DFT results

TaW4 in I4/m, (100) face, d_slab = 14.2 Å / DFT (LDA) / work function 4.24 eV
Sc4FeGa, (010) film, about 12 Å thick (on the ordered crystal's own axes) / hybrid DFT (HSE06) / work function 3.32 eV
Sc3GaO, (110) film, about 13 Å thick (on the ordered crystal's own axes) / BEEF-vdW / work function 3.25 eV
TeO3, substitutional Cl impurity at the O site in a sheet, sublattice concentration 1/24 / DFT (r2SCAN) (remark: doubtful) / work function 6.40 eV
Ti2PdNi2 in P4/mbm, (100) surface, 6.7 Å film / DFT (PBEsol) / work function 3.97 eV
MgHfZn, (100)-cut slab, around 8 angstroms thick, outermost magnesium swapped out for indium / DFT (PBEsol) / work function 4.13 eV
Ta2NiS4 in P-3m1, sheet, 2 layers / v2-sregTM (remark: doubtful) / work function 5.81 eV
IrPt4Pd3 in I4/mmm, (100) surface, 3.9 Å film / DFT (r2SCAN) / work function 5.44 eV